[r2SCAN+rVV10] Sr₂Ca₂SbBiO(100) (I4mm), thickness t = 9.5 Å: electron affinity (EA) = 2.6 eV
[BEEF-vdW] CaCdPH (P63mc), (11-20) surface, 10.5 Å film: electron affinity (EA) = 3.1 eV
[DFT (LDA)] InHBr(010) (C2/m), thickness t = 13.1 Å: electron affinity (EA) = 3.6 eV
[DFT (r2SCAN)] Ag₂GeSSe₂(100) (Cmc2₁), thickness t = 12.1 Å: electron affinity (EA) = 4.5 eV
[r2SCAN+D3(BJ)-ATM] Na₅H₄F(100) (C2/m), thickness t = 9.7 Å: electron affinity (EA) = 1.8 eV
[MS0] In₂SnS (indium tin sulfide) (I-42d), (110) slab, thickness t = 8.8 Å: electron affinity (EA) = 3.8 eV
[DFT (r2SCAN)] Pb₄AsI₅(100) (C2/m), thickness t = 9.6 Å: electron affinity (EA) = 3.9 eV
[DFT-PBEsol] ScGaO₃ (scandium gallium oxide) (C2/c), (001) slab, thickness t = 10.6 Å: electron affinity (EA) = 3.3 eV
[DFT-PBEsol] K2CaBr4 (C2/m), (100) surface, 12.2 Å film: electron affinity (EA) = 1.8 eV
[r2SCAN+D3(BJ)] spodumene (LiAlSi₂O₆), (001) slab, thickness t = 7.4 Å: electron affinity (EA) = 2.6 eV
[WC] PdAsS(001) (P2₁3), thickness t = 11.8 Å: electron affinity (EA) = 5.1 eV
[HSEsol+SOC] HfO₂ (hafnium oxide) (Pbcn), (001) slab, thickness t = 10.4 Å: electron affinity (EA) = 2.5 eV; vs observed: HfO2 (phase not stated): electron affinity = 2.5 eV
[r2SCAN+D3(BJ)] NaAuC₂ (sodium gold carbide) (P4/mmm), (110) slab, thickness t = 7.9 Å: electron affinity (EA) = 3.9 eV
[rev-vdW-DF2] AlCl₃ (aluminum chloride) (R-3), two-dimensional crystal, 3L: electron affinity (EA) = 2.5 eV
[rMS-RPBEl] WMoSeTe3, neutral Mo-on-W antisite in a sheet, 36-atom cell (remark: doubtful): electron affinity (EA) = 3.9 eV
[hybrid DFT (HSE06)] LiLuTe₂ (lithium lutetium telluride) (P-3m1), (11-20) slab, thickness t = 8.4 Å: electron affinity (EA) = 3.3 eV
[DFT (r2SCAN)] BaRhO₆I(11-20) (P312), thickness t = 10.5 Å: electron affinity (EA) = 4.5 eV
[DFT (r2SCAN)] MgCd₂S₃ (magnesium cadmium sulfide) (Immm), (010) slab, thickness t = 10.7 Å: electron affinity (EA) = 4.1 eV
[DFT-PBEsol] SC16 GaAs (Pa-3), (001) surface, 3.5 Å film: electron affinity (EA) = 3.9 eV; vs observed: GaAs (cubic, F-43m): electron affinity = 4.07 eV
[DFT-PBEsol] Fr₂Se (francium selenide), film, in (110) orientation,, about 15 Å thick, with rubidium in place of the outermost francium: electron affinity (EA) = 2.2 eV
[MS1] In₈Te₂Se₃S₃ (Cm), two-dimensional crystal, 1-layer (remark: doubtful): electron affinity (EA) = 4.0 eV
[BEEF-vdW] Bi₄Sb₂SeTe₈ (Cm), two-dimensional crystal, 1-layer (remark: doubtful): electron affinity (EA) = 4.6 eV
[DFT (LDA)] Cs₂ZrCl₆ (cesium zirconium chloride) (Fm-3m), (111) slab, thickness t = 12.0 Å: electron affinity (EA) = 3.2 eV
[hybrid DFT (HSE06)] SrCaMgAsSb(100) (Cmc2₁), thickness t = 9.0 Å: electron affinity (EA) = 2.8 eV